Simulation summary

H-covered Si(001)-2×1, neutral Bi atom on Si's site, 2.36 nm² cell by RPBE//r2SCAN+rVV10 (remark: r2SCAN+rVV10 missed its lab check) -> segregation energy from the ninth atomic layer to the top atomic layer, with that site's H gone to the gas as ½ H2 (negative if favourable) -1.90 eV